DFT results

## iridium cobalt germanide Ir₂CoGe₄ [C2/m]
r2SCAN results
DOS within ~0.2 eV of EF: 0.428 states/eV per atom

## VRh3 [P63/mmc], (0001) surface, 10.7 Å film
HSE12 results
DOS within ~0.2 eV of EF: 0.670 states/eV per atom

## praseodymium ruthenium phosphide PrRu₂P₂ [I4/mmm]
BEEF-vdW results
DOS within ~0.2 eV of EF: 0.815 states/eV per atom
spin polarization P close to the Fermi level: 45.80 %
largest single-site spin moment (m_max): 2.005 μB

## ThCr2Si2-type BaRu₂As₂, (101) slab, 7.8 Å film
vdW-DF results
DOS within ~0.2 eV of EF: 0.904 states/eV per atom

## TaSn3S2Se6 [P2/m], sheet, 1 layer
HSE12s results
DOS within ~0.2 eV of EF: 0.119 states/eV per atom

## Au-Cu-Zn compound Au₃Cu₂Zn₃ [P6̄2m], (101̄0) slab, 6.0 Å film
LDA results
remark: doubtful
DOS within ~0.2 eV of EF: 0.378 states/eV per atom

## Ta₂Te₂Se [C2/m], two-dimensional structure, 2 layers
rVV10 results
DOS within ~0.2 eV of EF: 0.437 states/eV per atom

## Sc-Ru-Ni compound Sc₂RuNi [Fm3̄m]
HISS results
DOS within ~0.2 eV of EF: 0.265 states/eV per atom
avg. Fermi velocity vF: 5.626 10⁵ m/s